Computed values

Crystal, Case, Functional, Remark, TS energy vs. gas-phase reactant [eV]
the reaction Ru(C6H6)(chd)* → Ru(chd)* + C6H6* on Ru(10-15) precovered with 11.8 H per nm², "1.69 nm² cell, chd: 1,3-cyclohexadiene", rev-vdW-DF2, this method missed its lab check on clean surfaces' barriers, -2.30
CH₃CH₂I(ad) → C₂H₅(ad) + I(ad) on EtCp/Mo(110) (EtCp precoverage 2.3 × 10¹⁴ cm⁻²), 1.75 nm² surface supercell, RPBE//rev-vdW-DF2, "the barrier may be too high, as the path starts above the reactants' lowest state; the barrier may be too low, as DFT didn't follow the whole path; any barrier to entering the layer is left out", 1.10